Calculated properties

formula, space group, theory, remark, ΔE_mix vs. Cmc21 RbKS3 and Cmc21 RbNaS3 [meV per atom]
Rb2KNaS6, #8, WC, doubtful: it includes the strain energy of another functional's geometry, 7.205